When CH₃CH(CH₃)OH adsorbed on Ru(0001) with a precoverage of 5.9 CH₃ nm⁻² (supercell area of 1.02 nm²) is calculated with r2SCAN+rVV10//rev-vdW-DF2 (remark: the same calculation in rev-vdW-DF2 missed its lab check on clean surfaces), the adsorption energy (negative if bound) is -0.70 eV and the change in adsorption energy from the clean surface (positive if weaker) is 0.40 eV. When RuCp2 adsorbed on GaN(10-10), with one OH on each top Ga and one H on each top N (molecular adsorption, coverage 1.01 nm⁻²) is calculated with rev-vdW-DF2//r2SCAN+rVV10 (remark: not checked against measurements), the adsorption energy (negative if bound) is -0.47 eV. We ran r2SCAN+rVV10//rev-vdW-DF2 on SiH2Cl2 adsorbed on Si-terminated CoSi2(111) precovered with 4.0 (Cp) per nm² (1.49 nm² cell) (remark: the same calculation in rev-vdW-DF2 missed its lab check on clean surfaces; the layer has a lower arrangement that the search missed) and found that its adsorption energy (negative if bound) is -0.45 eV. When C₂H₄(ads) on RuAl(110) with Al/Ru termination is calculated with rev-vdW-DF2 (remark: this method missed its lab check), the adsorption energy (negative if bound) is -1.37 eV and the formation energy (against CH4(g) and H2(g)) is 0.98 eV. We ran ωB97M-V//r2SCAN+rVV10 on OH on MgO(111) after fluorination, bearing 13.1 bridging F per square nanometre (molecular adsorption, coverage 1.09 nm⁻²) (remark: not checked against measurements) and found that its adsorption energy (negative if bound) is -0.10 eV. We ran ωB97M-V//r2SCAN+rVV10 on N₂ on hydroxylated β-Ga₂O₃(010) with 5.8 nm⁻² terminal and 5.8 nm⁻² bridging OH (molecular adsorption, coverage 0.73 nm⁻²) (remark: not checked against measurements) and found that its adsorption energy (negative if bound) is -0.20 eV. When Al(CH₃)₃ adsorbed on Mo(321) with a precoverage of 3.6 N(CH₃)₂ nm⁻² (supercell area of 1.11 nm²) is calculated with RPBE//rev-vdW-DF2 (remark: the same calculation in rev-vdW-DF2 missed its lab check on clean surfaces; the layer rearranges into a higher form than its reference, and a lower one may exist; an adsorbed state may be short-lived; it may split as it lands), the adsorption energy (negative if bound) is 1.77 eV and the change in adsorption energy from the clean surface (positive if weaker) is 3.06 eV. We ran RPBE//rev-vdW-DF2 on SiH₂I₂ on Si-terminated tetragonal MoSi₂(112) in the presence of preadsorbed iodine (5.6 × 10¹⁴ atoms/cm²) (supercell area of 1.24 nm²) (remark: the same calculation in rev-vdW-DF2 missed its lab check on clean surfaces; the surface itself rearranges; the search may have missed a lower arrangement of the layer) and found that its adsorption energy (negative if bound) is 0.26 eV and its change in adsorption energy from the clean surface (positive if weaker) is 0.09 eV. When SiH3CH3 adsorbed on Si-terminated TaSi2(10-12) precovered with 3.9 N(CH3)2 per nm² (1.53 nm² cell) is calculated with RPBE//rev-vdW-DF2 (remark: the same calculation in rev-vdW-DF2 missed its lab check on clean surfaces; an adsorbed state may be short-lived), the adsorption energy (negative if bound) is 0.20 eV. When HCl adsorbed on Si-terminated NiSi2(111) precovered with 7.8 H per nm² (1.15 nm² cell) is calculated with RPBE//rev-vdW-DF2 (remark: the same calculation in rev-vdW-DF2 missed its lab check on clean surfaces), the adsorption energy (negative if bound) is 0.07 eV and the change in adsorption energy from the clean surface (positive if weaker) is 0.06 eV. We ran HSE06-D3//r2SCAN+rVV10 on SiH₃(NiPr₂) adsorbed on the chlorine-terminated Si₀.₅Ge₀.₅(100) surface with a (2×1) dimer reconstruction and a single Cl on each dimer atom (molecular adsorption, coverage 0.82 nm⁻²) (remark: not checked against measurements; one random arrangement of the alloy; at best metastable, as a reacted form is lower in r2SCAN+rVV10) and found that its adsorption energy (negative if bound) is -0.47 eV. When H2 adsorbed on Al/Rh-terminated RhAl(110) precovered with 13.8 H per nm² (1.01 nm² cell) is calculated with optB88-vdW//rev-vdW-DF2 (remark: the same calculation in rev-vdW-DF2 missed its lab check on clean surfaces), the adsorption energy (negative if bound) is -0.07 eV. When MoF₆ on aminated m-HfO₂(001) (3.8 bridging NH₂ and 3.8 bridging OH per nm²) (molecular adsorption, coverage 0.95 nm⁻²) is calculated with ωB97M-V//r2SCAN+rVV10 (remark: not checked against measurements; the surface is metastable, as it has a lower form; at best metastable, as a reacted form is lower in r2SCAN+rVV10), the adsorption energy (negative if bound) is -1.39 eV. We ran r2SCAN+rVV10//rev-vdW-DF2 on TiCpCl3 adsorbed on Al-terminated γ-TiAl(110) precovered with 17.5 Al per nm² (1.37 nm² cell) (remark: the same calculation in rev-vdW-DF2 missed its lab check on clean surfaces; the energy of spin polarization is rev-vdW-DF2's; an adsorbed state may be short-lived; the slab's lower magnetic state isn't used) and found that its adsorption energy (negative if bound) is -1.28 eV. We ran r2SCAN+rVV10//rev-vdW-DF2 on Si₃H₈ adsorbed on (111)-oriented, Ni/Si-terminated NiSi after prior adsorption of 1.7 CH₂CHCH₂ per nm² (supercell area of 1.16 nm²) (remark: the same calculation in rev-vdW-DF2 missed its lab check on clean surfaces) and found that its adsorption energy (negative if bound) is -0.61 eV. When CH₃ on Si-terminated NbSi₂(101̄2) with 7.8 preadsorbed CH₃O per nm² (supercell area of 1.53 nm²) is calculated with r2SCAN+rVV10//rev-vdW-DF2 (remark: the same calculation in rev-vdW-DF2 missed its lab check on clean surfaces; the surface itself rearranges; the layer rearranges into a higher form than its reference, and a lower one may exist), the adsorption energy (negative if bound) is -1.61 eV and the change in adsorption energy from the clean surface (positive if weaker) is 0.91 eV. We ran rev-vdW-DF2//r2SCAN+rVV10 on Zr(NEtMe)4 adsorbed on hydroxylated rutile SnO2(110), with 4.7 terminal OH and 4.7 bridging OH per nm² (molecular adsorption, coverage 0.58 nm⁻²) (remark: not checked against measurements; the gap nearly closes, so it's sensitive to the cell and method; depends on the slab's thickness; at best metastable, as a reacted form is lower in r2SCAN+rVV10) and found that its adsorption energy (negative if bound) is -1.10 eV. When IrF₆* on Ir(100) is calculated with rev-vdW-DF2 (remark: this method missed its lab check), the adsorption energy (negative if bound) is -2.39 eV and the formation energy (against Ir(s), HF(g) and H2(g)) is 3.60 eV. We ran r2SCAN+rVV10 on W(NtBu)2(NMe2)2 adsorbed on a free monolayer of WS2 (coverage 0.72 per nm², intact) (remark: not checked against measurements) and found that its adsorption energy (negative if bound) is -0.84 eV. When RuCp2 adsorbed on Ge(111), with one Cl on each top Ge atom (molecular adsorption, coverage 0.80 nm⁻²) is calculated with rev-vdW-DF2//r2SCAN+rVV10 (remark: not checked against measurements; the gap nearly closes, so it's sensitive to the cell and method), the adsorption energy (negative if bound) is -0.45 eV. We ran r2SCAN+rVV10 on CoCp2 adsorbed on 4H-SiC(0001), with one H on each top Si atom (molecular adsorption, coverage 1.02 nm⁻²) (remark: not checked against measurements; the gap nearly closes, so it's sensitive to the cell and method) and found that its adsorption energy (negative if bound) is -0.38 eV. We ran r2SCAN+rVV10//rev-vdW-DF2 on SiH₂Cl₂ adsorbed on an IrSi(011) slab (axes b < a < c), Si-terminated and precovered with 19.1 Ir per nm² (supercell area of 1.57 nm²) (remark: the same calculation in rev-vdW-DF2 missed its lab check on clean surfaces; the surface itself rearranges; it may split as it lands) and found that its adsorption energy (negative if bound) is -0.89 eV. We ran RPBE//rev-vdW-DF2 on Cl adatom on Al-terminated NiAl(100) (remark: the same calculation in rev-vdW-DF2 missed its lab check) and found that its adsorption energy (negative if bound) is -3.88 eV and its formation energy (against HCl(g) and H2(g)) is -1.68 eV. We ran rev-vdW-DF2//r2SCAN+rVV10 on Br₂ adsorbate on a bare m-ZrO₂(1̄11) slab (molecular adsorption, coverage 0.75 nm⁻²) (remark: not checked against measurements; at best metastable, as a reacted form is lower in r2SCAN+rVV10) and found that its adsorption energy (negative if bound) is -0.77 eV. When SiH3CH3 adsorbed on Si-terminated MnP-type RhSi(011) (axes b < a < c) precovered with 4.4 PF3 per nm² (1.58 nm² cell) is calculated with RPBE//rev-vdW-DF2 (remark: the same calculation in rev-vdW-DF2 missed its lab check on clean surfaces), the adsorption energy (negative if bound) is 0.16 eV. We ran optB88-vdW//rev-vdW-DF2 on the acetylacetonate complex Al(acac)(CH3)2 adsorbed on the Al-terminated (10-11) surface of Ni2Al3 (acac: acetylacetonate) (remark: the same calculation in rev-vdW-DF2 missed its lab check) and found that its adsorption energy (negative if bound) is -2.87 eV and its formation energy (against Al(s), CH4(g), H2O(g) and H2(g)) is 1.44 eV. When N(CH₃)₃ on Al/Cu-terminated θ-CuAl₂(101) is calculated with RPBE//rev-vdW-DF2 (remark: the same calculation in rev-vdW-DF2 missed its lab check), the adsorption energy (negative if bound) is -0.23 eV and the formation energy (against CH4(g), NH3(g) and H2(g)) is 2.94 eV. When HBr adsorbed on β-Si3N4(0001) with 6.0 Cl and 6.0 NH per nm² (coverage 0.67 per nm², intact) is calculated with r2SCAN+rVV10 (remark: not checked against measurements), the adsorption energy (negative if bound) is -0.16 eV. We ran optB88-vdW on trifluoroacetylacetone (enol) adsorbed on bare C54-TiSi2(001) (coverage 0.64 per nm², intact) (remark: not checked against measurements; the thin slab distorts; the surface is metastable, as it has a lower form) and found that its adsorption energy (negative if bound) is -2.95 eV. When Co(acac)3 adsorbed on Co/Si-terminated CoSi(100) precovered with 1.9 N(CH3)2 per nm² (1.56 nm² cell, acac: acetylacetonate) is calculated with RPBE//rev-vdW-DF2 (remark: the same calculation in rev-vdW-DF2 missed its lab check on clean surfaces), the adsorption energy (negative if bound) is 2.84 eV and the change in adsorption energy from the clean surface (positive if weaker) is 2.05 eV. When CH₃CH₂CH₂CH₃ adsorbed on Al/Cu-terminated η2-CuAl(001) (axes b < c < a) is calculated with optB88-vdW//rev-vdW-DF2 (remark: the same calculation in rev-vdW-DF2 missed its lab check), the adsorption energy (negative if bound) is -0.48 eV and the formation energy (against CH4(g) and H2(g)) is 1.48 eV. When GaMe3 adsorbed on amorphous Ta2O5 with 4.7 OH per nm² (molecular adsorption, coverage 0.79 nm⁻²) is calculated with ωB97M-V//r2SCAN+rVV10 (remark: not checked against measurements; one small patch, and a learned potential made the glass; the surface is metastable, as it has a lower form), the adsorption energy (negative if bound) is -1.18 eV.